Calculated properties

1. BiZrMg (space group P4/nmm, No. 129): HSE06 (remark: doubtful: it includes the strain energy of another functional's geometry) energy of formation -0.5 eV per atom
2. Pt2CeMgP2 (space group P-3m1, No. 164): RPA@r2SCAN energy of formation -1.0 eV per atom
3. BaPdSe3 (space group P63/mmc): PBEsol energy of formation -0.9 eV per atom
4. Bi2CdMgNaK (space group Pmm2, No. 25): HSE06 energy of formation -0.5 eV per atom
5. Ru3Ir (space group Immm): TM (remark: doubtful: it includes the strain energy of another functional's geometry) energy of formation 0.5 eV per atom
6. Zr2TlN (space group P63/mmc): PBEsol energy of formation -1.2 eV per atom
7. Sn5Ge10Si (space group P3m1, No. 156): HSE06 (remark: doubtful: it includes the strain energy of another functional's geometry) energy of formation 0.1 eV per atom
8. TaNbPt3 (space group P4mm): PBEsol energy of formation -0.7 eV per atom
9. Li2SrBaP2 (space group P-3m1, No. 164): MACE-MPA-0 (machine-learned potential) energy of formation -1.0 eV per atom
10. Cs4CuHgAs2 (space group C2/m): PBEsol energy of formation -0.3 eV per atom
11. Bi3Ag4Ca4Sb (space group I4mm, No. 107): PBEsol energy of formation -0.6 eV per atom
12. NbKSe2 (space group P6_3/mmc, No. 194): SG4 energy of formation -1.0 eV per atom
13. Li3SbTe4 (space group Cmmm, No. 65): r2SCAN energy of formation -0.6 eV per atom
14. Cu6ScLaCa (space group P6/mmm, No. 191): PBEsol energy of formation -0.1 eV per atom
15. Co13Rh3 (space group Cmm2, No. 35): PBEsol energy of formation 0.0 eV per atom
16. GaAg8 (space group I4/mmm, No. 139): PBEsol energy of formation 0.0 eV per atom
17. GeBi2Se2Te2 (space group R-3m, No. 166): SevenNet-l3i5 (machine-learned potential) (remark: doubtful: it relaxed to a cell whose proportions differ from the given one's by over 8%) energy of formation -0.1 eV per atom
18. scandium aluminate (space group P2_1/m, No. 11): RPA@r2SCAN energy of formation -3.6 eV per atom
19. ZnCu4Zr (space group F-43m, No. 216): LDA energy of formation -0.2 eV per atom
20. Pt6PdNiGe4 (space group Pm, No. 6): r2SCAN (remark: doubtful: it includes the strain energy of another functional's geometry) energy of formation -0.4 eV per atom
21. FeWNb6 (space group Amm2, No. 38): RPA@r2SCAN (remark: doubtful: it includes the strain energy of another functional's geometry) energy of formation 0.0 eV per atom
22. Mo2TaV3C4 (space group P-3m1): mBEEF energy of formation -0.2 eV per atom
23. AlBi3O (space group Pm-3m, No. 221): HSE06 (remark: doubtful: it includes the strain energy of another functional's geometry) energy of formation 0.1 eV per atom
24. Al3Ga2PdLi3 (space group P-62m, No. 189): PET-MAD-S 1.6 (machine-learned potential) energy of formation -0.4 eV per atom
25. PdAg6 (space group R-3, No. 148): r2SCAN energy of formation 0.0 eV per atom
26. Ni3Tl2Se4 (space group Fmmm, No. 69): r2SCAN energy of formation -0.4 eV per atom
27. WTaGe (space group P-62m, No. 189): r2SCAN energy of formation -0.2 eV per atom
28. IrOs2 (space group C2/m, No. 12): PET-OMat-S (machine-learned potential) energy of formation 0.1 eV per atom
29. TaWNi12Ga2 (space group I4/mmm): MACE-MPA-0 (machine-learned potential) energy of formation -0.3 eV per atom
30. Sn7STe6 (space group C2/m, No. 12): MS0 (remark: doubtful: it includes the strain energy of another functional's geometry) energy of formation -0.2 eV per atom
31. Pt5NiGe3 (space group Amm2): SevenNet-l3i5 (machine-learned potential) energy of formation -0.4 eV per atom
32. VPb (space group P213): HSE06 energy of formation 0.5 eV per atom